Calculated properties

3C-SiC (F-43m), C on Si's site next to C on Si's site, 3C polytype, charge +1, spin 1/2, about Cs symmetry, nucleus: C with 3 C at 1.52 to 1.53 Å, part of the defect, 2.69 Å from the atom with the most spin | PBEsol on HSE06 geometries | isotropic ¹³C hyperfine coupling a: 9.63 MHz | axial ¹³C hyperfine coupling b (A∥ = a + 2b): -0.68 MHz | net spin on the atom (in its Voronoi cell): 0.006 electrons
cubic C (Fd-3m, no. 227), magnesium-vacancy pair (Mg_C–V_C), charge -1, spin 3/2, about C2h symmetry, nucleus: C with 3 C at 1.49 to 1.51 Å and 1 Mg at 2.09 Å, with the most spin, mean of 4 alike | PBEsol on HSE06 geometries (remark: the ground state is unsure; not a gapped ground state in this method) | isotropic ¹³C hyperfine coupling a: 37.1 MHz | axial ¹³C hyperfine coupling b (A∥ = a + 2b): 14.2 MHz | net spin on the atom (in its Voronoi cell): 0.378 electrons